TASK predicts that a Ga vacancy near the interface of Al2O3 on Ga-terminated GaAs(001) (0.8 Å into the GaAs from interface 1, the upper cation-terminated (001) face of GaAs against Al2O3, at a site bonded to 2 As + 2 O) (remark: one site in one model; one charge is only metastable; includes a wider rearrangement of the stack; not converged with the cell's size; the same calculation in HSE06 missed its lab check) has an E(+1/0) − EV, with EV of GaAs of -0.06 eV and an E(+1/-1) − EV, with EV of GaAs of -0.14 eV. r²SCAN predicts that V_O near the HfO2/GaAs(110) interface (a-HfO2, 5.4 Å from interface 1 = upper GaAs(110) surface in contact with HfO2, 3×Hf coordination) (remark: one site in one model; a metastable level in HSE06; the glass itself may hold the carrier; the same calculation in HSE06 missed its lab check) has an E(+1/0) − EV, with EV of GaAs of 0.83 eV.